Simulation summary

crystal  case  functional  remark  minimum bond distance r_min(Hf–O) [angstrom]  distance from Hf to its farthest bonded O neighbor [angstrom]  Hf–N bond length to the adsorbate [angstrom]
clean monoclinic HfO2(-111) surface  surface Hf atom (bonded to 6 O, and to N of the adsorbate; 0.8 Å below the adsorbate-free surface's top heavy atom) beside intact adsorbed SiH3(NiPr2), coverage 0.76 per nm²  r2SCAN+rVV10  at best metastable, as a reacted form is lower  2.03  2.30  2.49